crystal & system & theory & remark & result \\
\hline
glassy SiO$_2$ & reaction Si-O + HCl → Si-Cl + H-O of one molecule with one Si-O bond, for cleavage of one 1.63 Å bond selected for a low transition-state energy, where the attacked Si has 4 O neighbors and the departing O has 2 Si neighbors, with an Si–O–Si angle of 122° & r2SCAN+rVV10 & a learned potential made the glass & zero-point correction to the energy of the molecule beside the bond before it reacts (relative to the free gas and the empty glass) 0.04 eV; zero-point correction to the reaction energy (from the free gas and the empty glass) 0.12 eV \\
reaction MoO2(acac)2(g) + 2 N2H4(g) → Mo(s) + 4 HCN(g) + 6 CO(g) + 9 H2(g) & acac: acetylacetonate & r2SCAN+rVV10//rev-vdW-DF2 & this method missed its lab check, putting depositions too far uphill & electronic reaction energy 16.89 eV; reaction free energy with each gas at 1 bar (200 °C) 3.49 eV; reaction free energy with each gas at 1 bar (300 °C) 1.24 eV; reaction free energy with each gas at 1 bar (400 °C) -1.03 eV \\
Al2O3 on 4H-SiC(0001) & model's 7 C atoms bonded to three Si and one Al in the 4H-SiC in a stack & PBEsol on HSE06 geometries & atoms' shifts narrowly missed their lab check; one small model of the interface & mean initial-state C 1s binding-energy shift (relative to the mean line inside the 4H-SiC) -0.04 eV; lowest initial-state C 1s binding-energy shift (relative to the mean line inside the 4H-SiC) -0.25 eV; highest initial-state C 1s binding-energy shift (relative to the mean line inside the 4H-SiC) 0.11 eV \\
dissociation of InH$_2$Cl into InHCl and H in the gas phase & - & PBE0-D3(BJ)//ωB97X-D3(BJ) & not checked against measurements & bond dissociation energy at 0 K 2.79 eV \\
amorphous Ga2O3 & Ga atom (bonded to 5 O; 3.81 Å from the defect) at an O vacancy holding two H (charge +2; as one H on metal and a hydroxyl; the missing O was bonded to 3 Ga; nearest metals Ga at 1.8 Å, Ga at 1.9 Å, Ga at 2.4 Å, Ga at 3.1 Å and Ga at 3.5 Å) & r2SCAN & not checked against measurements; a learned potential made the glass; without the cell's charged background, about 0.2 eV higher per unit of positive charge; with the core hole its sign may differ & initial-state Ga 1s binding-energy shift (relative to its element's mean in the defect-free film) -0.33 eV; initial-state Ga 1s binding-energy shift (relative to the same atom without the defect) -0.13 eV \\
amorphous In-Ga-Zn oxide (In:Ga:Zn = 1:2:1) & Zn atom (bonded to 4 O at 1.93 to 2.04 Å), defect-free, quenched sample 1 & LAK on r2SCAN geometries & such values missed their lab check; a learned potential made the glass & quadrupole coupling C_Q of ⁶⁷Zn 34.4 MHz \\
monoclinic ZrO$_2$ & Zn$_{Zr}$ defect, charge -2, atom: Zr with 7 O at 1.98 to 2.31 Å, 3.8 Å from the defect & r2SCAN ΔSCF & such values missed their lab check, which had only other elements & core-level Zr 3d binding-energy shift (relative to the perfect crystal) -0.51 eV; initial-state part of the Zr 3d shift (relative to the perfect crystal) -0.51 eV; final-state (screening) part of the Zr 3d shift (relative to the perfect crystal) 0.00 eV \\
gas-phase dissociative attachment (e + GeH$_2$(CF$_3$) → CF$_3$ + GeH$_2$⁻) & - & B2GP-PLYP-D3(BJ)//ωB97X-D3(BJ) & not checked against measurements & thermochemical threshold energy at 0 K 1.06 eV \\